DFT results

gas-phase ligand-exchange reaction MoBr4 + SiH(CH3)3 → MoHBr3 + SiBr(CH3)3 by r2SCAN-D4//ωB97X-D3(BJ) (remark: not checked against measurements) -> enthalpy of activation at 298 K (triplet pathway, from separated reactants) 68.6 kJ/mol